First-principles data

YNiZnGe2 (I-4m2) was studied in DFT (r2SCAN), where its elastic constant (C11) equals 190 GPa, its elastic constant (C12) equals 62.2 GPa, its elastic constant (C13) equals 75.4 GPa, its elastic constant (C33) equals 196 GPa, its elastic constant (C44) equals 59.0 GPa and its elastic constant (C66) equals 49.5 GPa.
Co₃Sb₅As (P2/m) was studied in DFT (r2SCAN), where its field gradient Vzz (As) equals -11.6 ×10²¹ V/m², its field gradient's asymmetry (As) equals 0.23, its quadrupole coupling size (As) equals 87.5 MHz and its highest NQR line (As) equals 44.1 MHz.
Y2PdZn4Ga3 (P-4m2) was studied in DFT (r2SCAN), where its reflectance (450 nm) equals 47 %, its reflectance (550 nm) equals 50 %, its reflectance (633 nm) equals 55 % and its reflectance (650 nm) equals 57 %.
Within r²SCAN+rVV10, NaPuI₄ (C2/m) is found to have an electron density of states mass of 20 m_e, an effective density of conduction states at 300 K of 2.3e+21 per cm³, a distance to the next conduction band of its spin of 0.08 eV, a hole density of states mass of 26 m_e, an effective density of valence states at 300 K of 3.3e+21 per cm³ and a distance to the next valence band of its spin of 0.11 eV.